Computed values

With r2SCAN+rVV10, we obtain for the reaction Ca-O + H2O → Ca-OH + H-O of one molecule with one Ca-O bond in CaMgSi2O6 in the amorphous state (at one 2.27 Å bond picked as typical, with the attacked Ca bonded to 6 O, and the leaving O to 1 Si and 2 Ca at angles of 117° and 135° to the bond, with the molecule beside it, before it reacts) (remark: a learned potential made the glass; other bonds change too) a Bader effective charge of the Ca being attacked of 1.62 e, a net Bader charge on the departing O of -1.57 e, a Bader charge of the molecule-derived O of -1.35 e and a Bader effective charge of the H atom that undergoes transfer of 0.66 e.